First-principles data

- triclinic PdFeCu3Ni2 (#1): EAM (force field) volume 12.1 Å^3/atom
- tetragonal PdNi2Al3 (110) surface (#123), 6.2 Å film: HSE03 calculated band gap 0.00 eV